DFT results

At the PBEsol level, the (11-20) surface of FeCo3Ni3 in R3m (4.9 Å film) shows a net spin moment of 1.45 Bohr magnetons per atom.

According to PBEsol, Mg₅Ag₄Cu (110) in P4/mmm, tetragonal (9.1 Å slab) has a work function φ of 4.03 eV.

At the r2SCAN level, neutral antisite lanthanum on the indium sublattice (La(In)) in SrLaIn in P6₃/mmc, hexagonal (36-atom supercell, elemental reference states) shows a formation enthalpy of 3.05 eV.

According to r2SCAN, Y₂LuScO₆ in P6̄m2, hexagonal has a calculated lowest direct band-gap energy E_dir of 3.748 eV.

At the PBEsol level, La₅NiTe₂ in Pbam, orthorhombic shows a bulk modulus K of 52 GPa.

At the PET-OMAD-S (machine-learned potential) level, YTa₇Se₄ in C2/m, monoclinic (closely spaced impurity pair) (remark: doubtful: it includes the strain energy of another functional's geometry) shows an E(pair) − E(isolated defects) of -0.398 eV.

According to HSE12, tantalum on the vanadium site (Ta(V)) (4-fold site) in Sc₂VO₅ in I4̄, tetragonal (1 out of 5) (remark: doubtful) has a calculated maximum bandgap in the neighbourhood of the Fermi energy of 2.324 eV.

According to HISS, Sc₅Ag₄Zn (110) in P4/mmm, tetragonal (4.8 Å slab) (remark: doubtful: it includes the strain energy of another functional's geometry) has a γ_surf of 1.32 J/m2.

According to PBEsol, sulfur on the tellurium site (S(Te)) (site 1 of 3) in a sheet of ordered W₀.₅Mo₀.₅Se₀.₅Te₁.₅ (1 out of 18) has a ΔE_sub of -1.18 eV.

At the PBEsol level, a neutral zirconium vacancy (V(Zr)) (site 1 of 2) in ordered Hf₀.₂₅Zr₀.₇₅N in P6̄m2, hexagonal (32-atom supercell, elemental reference states) shows a formation enthalpy of 4.62 eV.

According to MACE-MPA-0 (machine-learned potential), SrMoW₅S₈ in P1, triclinic has a cell volume per atom of 18.9 A^3/atom.

At the MS-PBEl level, KAlS₂ (001) in C2/c, monoclinic (5.1 Å slab) (remark: doubtful: it includes the strain energy of another functional's geometry) shows a γ_surf of 0.27 J/m2.

According to LDA, CoGaGe (100) in P4/nmm, tetragonal (11.8 Å slab) has a net spin moment of 0.00 Bohr magnetons per atom.

At the PBEsol level, tin on the gallium site (Sn(Ga)) in LaPd₄Ga in Cmmm, orthorhombic (25% Sn-doped) shows a density of states within about 0.4 eV of the Fermi energy of 0.384 states/eV per atom.

According to HSE06@PBE, MoSeTe in P6₃mc, hexagonal has a calculated band gap Eg of 1.06 eV.

According to PBEsol, SnHg₃S₄ in P4̄3m, cubic has a cell volume per atom of 27.1 A^3/atom.